Calculated properties

Crystal	System	Theory	Remark	Relative energy (enthalpy) with respect to AbbA BccB stacking [meV per unit cell]	vdW gap d_vdW (atomic plane to atomic plane) [Å]
parallel bilayer GaSe at the midpoint of the sliding path from AbbA BccB to AbbA CaaC	at 4 GPa vertical pressure, sites listed from the bottom up, capitals for anions	r2SCAN+rVV10	not checked against measurements	46.85	2.945